DFT results

Pt2Al3Si (Cmc2_1, No. 36) by DFT-r2SCAN -> volume 16 Å³/atom
ordered In0.5Ga0.5Sb2 (Cm, No. 8) by r²SCAN+rVV10 -> volume 31 Å³/atom